We ran r²SCAN+rVV10 on the reaction Ga-O + HBr → Ga-Br + H-O of one molecule with one Ga-O bond in amorphous Ga2O3 (at one 2.01 Å bond picked as typical, with the attacked Ga bonded to 6 O, and the leaving O to 3 Ga at angles of 112° and 136° to the bond, in the product) (remark: a learned potential made the glass; other bonds change too; the molecule falls apart with no barrier) and found that its QTAIM charge of the attacked Ga center is 1.89 e, its atoms-in-molecules (AIM) net charge of the leaving oxygen is -1.29 e, its AIM charge on the bromine atom from the reactant molecule is -0.51 e and its Bader charge of the transferred hydrogen is 0.63 e.